Calculated properties

EuYbHg2Bi4 (space group I4mm) / r2SCAN+rVV10 / density of states at the Fermi level: 0.45 per eV per atom
S2Sc4Te (space group Cmcm, orthorhombic) / r2SCAN / density of states at the Fermi level: 0.60 per eV per atom
O3RuSr (space group R-3c, rhombohedral) / r2SCAN / density of states at the Fermi level: 0.23 per eV per atom
Pd3ZnB (space group Cc) / r2SCAN / density of states at the Fermi level: 0.19 per eV per atom
Ga4La2Pd5 (space group Fmmm, orthorhombic) / r2SCAN / density of states at the Fermi level: 0.59 per eV per atom
AlC2CuTi4 (space group P-6m2, hexagonal) / r2SCAN / density of states at the Fermi level: 0.52 per eV per atom
Co15Ti2Y2 (space group R-3m, rhombohedral) / r2SCAN / density of states at the Fermi level: 0.62 per eV per atom
Co6NiTi5 (space group Immm, orthorhombic) / r2SCAN / density of states at the Fermi level: 0.54 per eV per atom
CaMnC (space group P4/nmm) / r2SCAN+rVV10 / density of states at the Fermi level: 0.25 per eV per atom
AuBi4Rh (space group C2/c, monoclinic) / r2SCAN+rVV10 / density of states at the Fermi level: 0.40 per eV per atom
Ca5Pd2Bi (space group I4/mcm) / r2SCAN / density of states at the Fermi level: 0.52 per eV per atom
CaMg4Rh2 (space group P42/mnm, tetragonal) / r2SCAN / density of states at the Fermi level: 0.34 per eV per atom